Simulation summary

* CsKY2Cd2N4 in I-42m, +0.8% biaxial strain in the (001) plane: PET-MAD-S 1.6 (machine-learned potential) average volume per atom 24 Å^3/atom
* MoWO6 in Pmm2, orthorhombic, [010]–[100] shear strain: +2.25%: HSE06@PBE theoretical bandgap 1.8 eV
* SnMo3S8, two-dimensional (2D) nanosheet: PBE+D3(BJ) near-Fermi-level density of states (DOS, window half-width ≈ 0.2 eV) 0.443 states/eV per atom
* TiZnCO in R3m, rhombohedral, +0.5% biaxial strain parallel to (10-10): PET-OMat-S (machine-learned potential) lowest optical-branch frequency at the BZ center (negative for an imaginary mode) 132.4 cm-1
* Li2O (lithia) in Pn-3m, cubic: vdW-DF-cx lowest optical-branch frequency at the BZ center (negative for an imaginary mode) -66.67 cm-1
* TaNb4CrN6 in P3m1, +1.6% uniaxial strain along [11-20], other dimensions held: PBEsol near-Fermi-level density of states (DOS, window half-width ≈ 0.4 eV) 0.310 states/eV per atom, energy difference ΔE with respect to the unstrained lattice 4.669 meV atom⁻¹, uniaxial normal stress (compression negative) 9.411 GPa
* InBAsBi in R3m: r2SCAN near-Fermi-level density of states (DOS, window half-width ≈ 0.2 eV) 0.037 states/eV per atom
* Ga4NP3 in P-4m2, tetragonal, [100]–[001] shear strain: +4.5%: PET-OMAD-S (machine-learned potential) lowest optical-branch frequency at the BZ center (negative for an imaginary mode) 78.51 cm-1
* In2CaC2 in P2/m, monoclinic: WC (remark: without LO-TO splitting) top zone-centre optical mode 698 cm-1
* ScAuGe in P63mc, at 5 GPa: r2SCAN (remark: doubtful) near-Fermi-level density of states (DOS, window half-width ≈ 0.2 eV) 0.138 states/eV per atom
* Sc2Ge2Te5 in P-3m1, trigonal, ε_[11-20] = +2.4%, uniaxial: HSEsol theoretical bandgap 1.0 eV
* AlB3N4 in Imm2, orthorhombic: optB88-vdW E_f -1.0 eV per atom
* Sn2Pb2I7Br, two-dimensional (2D) nanosheet, ε_biax = +4% in plane: PBEsol (remark: doubtful) ionization energy 6.1 eV
* ScSbSe2Te in R3m, rhombohedral, ε_[1-100] = +2.25%, uniaxial: LDA average volume per atom 26 Å^3/atom
* FeSi-type ruthenium monosilicide in P213, cubic: r2SCAN average volume per atom 13 Å^3/atom
* Cs2YAsSe in P-6m2, +2.4% uniaxial strain along [11-20], other dimensions held: PET-OMat-S (machine-learned potential) (remark: doubtful: it relaxed to a cell whose proportions differ from the given one's by over 8%; without LO-TO splitting) top zone-centre optical mode 206 cm-1